DFT results

- Sr3InO (strontium indium oxide) in Pm-3m: r²SCAN+D4 density of electronic states g(E) within roughly 0.4 eV on either side of the Fermi level 0.629 states/eV per atom
- TiCoCuSn in F-43m, As substituting for Sn, 1 in 8: DFT-PBEsol (remark: doubtful: the moment doesn't fit the electron count, so bands are partly filled on this k-mesh) net spin magnetisation per cell 0.780 μ_B, max. atomic spin moment ms 0.134 μ_B
- intermetallic Ta5Rh4Pt(1 1 0) slab in P4/mmm, 6.0 Å thick: r²SCAN+D3(BJ)+SOC WF 4.52 eV
- intermetallic Ta10W(0 0 1) slab in C2/m, 18.5 Å thick: DFT (LDA) calculated bandgap 0.00 eV
- Ba2Zn2PAsO in Cm: B1WC calculated maximum gap around the Fermi energy 1.664 eV, calculated energy separation between the highest filled and lowest empty states 1.664 eV
- intermetallic Mg3Sc2Ru in P4/mmm, Ca-for-Mg substitution (next to 12 Mg), substituted fraction x = 1/27: DFT-HSE06 ΔE_sub 0.21 eV
- MoNiB2 (molybdenum nickel boride) in Pnma, neutral Ni monovacancy, vs. pure elements, 32 atoms/cell: DFT-r2SCAN defect formation enthalpy ΔHf 1.59 eV
- TiNb7Al4C4 (titanium niobium aluminum carbide) in P3m1: DFT-HSE06 C33 312.4 GPa, C44 146.3 GPa, polycrystalline Poisson's ratio ν (Hill average) 0.218
- alpha-antimony telluride, Re-for-Sb substitution, substituted fraction x = 1/14: r²SCAN+rVV10 net spin magnetisation per cell 1.926 μ_B, max. atomic spin moment ms 1.220 μ_B
- intermetallic CoCu4Al5(1 0 0) slab in C2/m, 20.0 Å thick: r²SCAN+rVV10 WF 4.21 eV
- BaGa4O7 in Pmn21, Cd substituting for Ga (site 1 of 2), 1 in 16: DFT-HSE06 cell length a 13.35 Å, unit-cell parameter b 5.407 Å, lattice parameter c 4.983 Å, mean dopant–neighbour distance over the 4 closest atoms 2.222 Å, change in cell volume per atom 1.067 %
- intermetallic MgYSc(1 0 0) slab in P4/nmm, 5.0 Å thick: v2-sregTM WF 3.25 eV